{"formula": "isolated slab with 8 metal-atom layers built from bulk ferroelectric Pca21 ZrO₂ in the (001) orientation", "case": "polar c axis, 27 Å² surface cell with 2 H₂O adsorbed per face and 1 H⁺ moved from the P+ face to the P− face", "xc": "r2SCAN+rVV10", "remark": "not checked against measurements", "vertical distance from cation layer 7 to cation layer 8, counted from the surface with positive bound charge [angstrom]": 2.528}